According to r2SCAN meta-GGA, the (31-1) Al₂Ti₅ surface (#12) has a surface energy of 1.90 J/m2. According to r2SCAN meta-GGA, TiZrC (#12) has a density of 5.49 g/cm³, an energy above competing phases of 49 meV/atom, a cohesive energy of 6.70 eV/atom and a states at Fermi level of 0.64 per eV per atom. According to GGA-PBEsol, InZnTi₂ (#123) has a formation energy of -0.21 eV/atom. At the r2SCAN+U, scaled to measurement level, SnLa₂CaO₆ (#148) shows an energy of Mn²⁺'s emission from r2SCAN+U of 1.95 eV.